First-principles data

DFT-PBEsol run on Zn segregated at the Σ9 (114)[1-10] symmetric tilt grain boundary in fcc Cu, 1.08 nm² per solute atom (remark: the same calculation in r2SCAN missed its lab check) finished: segregation energy from a substitutional site in bulk Cu (negative if bound) (most stable site) = -0.09 eV
DFT-r2SCAN run on Pb at the Cu(111)/TiN(111) coincidence interface with N-terminated TiN, most open Cu site, solute density 1/0.66 nm⁻², coincidence cell 4:3, twist 30°, ε(TiN) = -2.4%, -2.4% (remark: not checked against measurements; an idealized interface, with no sites tried inside the TiN) finished: segregation energy from a substitutional site in bulk Cu (negative if bound) = 0.12 eV